GGA-PBEsol predicts that Y3TaSe7 in Cmcm, #63 (remark: doubtful) has a hole effective mass (harmonic mean over directions) of 0.300 m0.
LDA gives NaBaCdBi in F-43m, #216 a hole effective mass (harmonic mean over directions) of 0.153 m0.
r2SCAN+D3(BJ) gives Mo3Se3S2Te in Cm a hole effective mass (harmonic mean over directions) of 0.890 m0.
LDA predicts that 8H-SiC in P63mc (-2.4% biaxial strain in the (11-20) plane) has a hole effective mass (harmonic mean over directions) of 0.605 m0, an energy relative to the unstrained structure of 21.22 meV atom⁻¹ and a mean biaxial stress (tension positive) of -14.20 GPa. Experimentally, unstrained SiC (6H, P63mc) has a hole mass of 1 m_e (single overall value).
GGA-PBEsol gives LuGaB2O6 in R-3, #148 (-3% equibiaxial strain in (0001)) a hole effective mass (harmonic mean over directions) of 1.646 m0, an energy relative to the unstrained structure of 22.15 meV atom⁻¹ and a mean biaxial stress (tension positive) of -11.88 GPa.
GLLB-SC gives Cd2HgZnS4 in Pm, #6 (+3% biaxial strain parallel to (001), zero out-of-plane strain) a hole effective mass (harmonic mean over directions) of 0.377 m0.
HSE06+D3 predicts that C4H3N3 in Pc, #7 (remark: doubtful) has a hole effective mass (harmonic mean over directions) of 6.672 m0.
r2SCAN+rVV10 predicts that SrPbHf2O6 in Imm2, #44 has a hole effective mass (harmonic mean over directions) of 1.791 m0.
r²SCAN gives PbTi2GeO6 in Fm-3m, #225 (at a pressure of 8 GPa) a hole effective mass (harmonic mean over directions) of 0.437 m0.
mTASK gives C26H26S2 in P-1, #2 (at a pressure of 4 GPa) (remark: doubtful) a hole effective mass (harmonic mean over directions) of 1.178 m0.
r2SCAN+D3(BJ) gives osmium tetroxide (OsO4) in I-42m, #121 (at a pressure of 2 GPa) a hole effective mass (harmonic mean over directions) of 3.671 m0.
r²SCAN predicts that Cs2TiF2Br2Cl2 in Fmmm, #69 (remark: doubtful) has a hole effective mass (harmonic mean over directions) of 1.418 m0.
r2SCAN+D4 predicts that carbon ditelluride (CTe2) in P42/mnm, #136 has a hole effective mass (harmonic mean over directions) of 0.537 m0.
r2SCAN+rVV10 gives K2CdSiTe4 in Fmm2 (+2.25% biaxial strain in the (010) plane) a hole effective mass (harmonic mean over directions) of 0.632 m0, an energy relative to the unstrained structure of 5.046 meV atom⁻¹ and a mean biaxial stress (tension positive) of 1.065 GPa.
GGA-PBEsol gives Mg3Zn3S2Se4 in P3m1, #156 (at a pressure of 4 GPa) a hole effective mass (harmonic mean over directions) of 0.403 m0.
TASK predicts that ordered Ba0.5Sr0.5Cl2 in P4/mmm, #123 (remark: doubtful) has a hole effective mass (harmonic mean over directions) of 1.244 m0.
MGGAC predicts that C8H8OSe2 in P-1, #2 has a hole effective mass (harmonic mean over directions) of 2.480 m0.
r2SCAN+D3(BJ) predicts that HfSn3S8 in P3m1, #156 has a hole effective mass (harmonic mean over directions) of 1.282 m0.
r²SCAN gives Ag2InF5 in Cmcm (+1% biaxial strain in the (010) plane) (remark: doubtful) a hole effective mass (harmonic mean over directions) of 4.000 m0.
GGA-PBEsol predicts that PbSnO3 in P4/mbm has a hole effective mass (harmonic mean over directions) of 1.058 m0.
r²SCAN gives Ca2Ta2O7 in Fd-3m (-1.6% uniaxial strain along [111]) a hole effective mass (harmonic mean over directions) of 1.738 m0, an energy relative to the unstrained structure of 3.171 meV atom⁻¹ and a uniaxial stress (tension positive) of -4.642 GPa.
rVV10 gives Pt3Nb2S8 in P-3m1, #164 (remark: doubtful) a hole effective mass (harmonic mean over directions) of 1.881 m0.
rVV10 predicts that C2N2Te3 in Pnma, #62 (remark: doubtful) has a hole effective mass (harmonic mean over directions) of 0.725 m0.
LDA gives Sc3YGaN5 in Imm2, #44 a hole effective mass (harmonic mean over directions) of 0.402 m0.